Calculated properties

With r²SCAN+rVV10, we obtain for atomic N adsorbed on AlN(0001), with three F for every four top Al atoms (coverage of 1.00 × 10¹⁴ cm⁻²) (remark: the slab has an unscreened polarization field; a bond of the surface opens) a shortest bond from adsorbate N to surface Al of 1.89 Å and a shortest bond from adsorbate N to surface N of 1.44 Å.